With r2SCAN, we obtain for InAg2PtSc4 (01-12) (R-3m, rhombohedral) (terminated by Ag over Sc) a vacuum work function of 3.1 eV.

Calculations on AgCaBa (010) (P21/c, monoclinic) (terminated by Ag over Ba) with r2SCAN yield a vacuum work function of 2.5 eV.

Calculations on cubic Laves phase Ni2Ca (111) (terminated by Ca over 3 Ni) with r2SCAN yield a vacuum work function of 2.2 eV.

With r2SCAN, we obtain for the (001) surface of Ta6MoPt (I4/mmm) (ending in MoPt over 2 Ta) a vacuum work function of 4.1 eV.

With r2SCAN, we obtain for the (0001) surface of Co3Ge2 (R-3m) (ending in 3 Co over Ge) a vacuum work function of 4.8 eV.

With r2SCAN, we obtain for the (001) surface of Ca2Cu5Al5 (Pmmm) (ending in Cu over 2 Al) a vacuum work function of 4.4 eV.

Calculations on the (100) surface of Sc2MgTi (P4/mmm) (ending in 2 Sc over MgTi) with r2SCAN yield a vacuum work function of 3.0 eV.

With r2SCAN+rVV10, we obtain for InBa4O (010) (Cmcm, orthorhombic) (terminated by half a plane of Ba over Ba) a vacuum work function of 2.2 eV.

Calculations on PtRhNb2 (112) (I4/mmm, tetragonal) (terminated by PtRhNb2 over PtRhNb2) with r2SCAN yield a vacuum work function of 4.7 eV.

With r2SCAN, we obtain for Ni3SrGe2 (10-11) (P63/mmc, hexagonal) (terminated by Ge (out of SrNiGe) over Ni and Ni) a vacuum work function of 4.0 eV.

Calculations on Pd2RuTa (100) (P4/mmm, tetragonal) (terminated by half a plane of RuPd over TaPd) with r2SCAN yield a vacuum work function of 4.2 eV.

With r2SCAN, we obtain for the (100) surface of Fe2Se3S (Pm) (ending in Se over Fe) a vacuum work function of 5.4 eV.

With r2SCAN, we obtain for Zn4Ca2Sr (011) (Immm, orthorhombic) (terminated by Zn over Ca) a vacuum work function of 3.3 eV.

Calculations on Ga4CuNiSc2 (100) (Amm2, orthorhombic) (terminated by ScCu over Ga) with r2SCAN yield a vacuum work function of 3.3 eV.

With r2SCAN+U, we obtain for the (10-2) surface of Ti3NbO8 (P2/m) (ending in O over O and Ti3NbO4) a vacuum work function of 4.7 eV.

Calculations on Sn2Al2Sr3 (011) (Immm, orthorhombic) (terminated by half a plane of Sr over Sr and Sn) with r2SCAN yield a vacuum work function of 2.5 eV.

With r2SCAN, we obtain for elemental ruthenium (10-10) (P63/mmc, hexagonal) (terminated by Ru over 2 Ru) a vacuum work function of 4.8 eV. As measured, Ru (hcp, P63/mmc) has a work function of 5.14 eV (single crystal, (10-10) face).

Calculations on Zr4O (10-11) (R-3, rhombohedral) (terminated by half a plane of O over Zr, Zr, Zr and O) with r2SCAN yield a vacuum work function of 3.2 eV.

With r2SCAN, we obtain for AlRhLi2 (100) (F-43m, cubic) (terminated by LiAl over LiRh) a vacuum work function of 3.2 eV.

Calculations on Rh2YB2C (101) (I4/mmm, tetragonal) (terminated by Rh over B) with r2SCAN yield a vacuum work function of 4.4 eV.

With r2SCAN, we obtain for yttrium nickel borocarbide (101) (I4/mmm, tetragonal) (terminated by Y over Ni) a vacuum work function of 2.6 eV.

Calculations on GaLaN (10-11) (R-3m, rhombohedral) (terminated by Ga over N) with r2SCAN yield a vacuum work function of 3.7 eV.

Calculations on PtRhYSi2 (100) (P4/nmm, tetragonal) (terminated by PtRhYSi2 over PtRhYSi2) with r2SCAN yield a vacuum work function of 4.3 eV.

With r2SCAN, we obtain for G-phase Al16Co7Zr6 (100) (terminated by 4 Al over Zr4Co3) a vacuum work function of 4.1 eV.

Calculations on the (112) surface of MgCrPd6 (P4/mmm) (ending in MgCrPd6 over MgCrPd6) with r2SCAN yield a vacuum work function of 4.7 eV.

Calculations on the (0001) surface of Zr2Fe3Si (P63/mmc) (ending in Zr over 3 Fe) with r2SCAN yield a vacuum work function of 2.6 eV.

Calculations on the (110) surface of La3TlC (Pm-3m) (ending in half a plane of La over LaTlC) with r2SCAN yield a vacuum work function of 2.1 eV.

Calculations on RuNb8 (101) (I4/mmm, tetragonal) (terminated by half a plane of Nb2Ru over 3 Nb) with r2SCAN yield a vacuum work function of 3.7 eV.

With r2SCAN, we obtain for Pt2NbTi5 (001) (P-4m2, tetragonal) (terminated by half a plane of Ti over Ti2Pt) a vacuum work function of 3.8 eV.

With r2SCAN, we obtain for the (100) surface of Sc2Ni2In (P4/mbm) (ending in Sc over Ni) a vacuum work function of 3.4 eV.

With r2SCAN+rVV10, we obtain for In4Sb3Se (101) (I-42m, tetragonal) (terminated by half a plane of Se over In) a vacuum work function of 4.3 eV.

With r2SCAN, we obtain for the (101) surface of TbCr4Al8 (I4/mmm) (ending in Al over Al and Cr2Al2) a vacuum work function of 4.4 eV.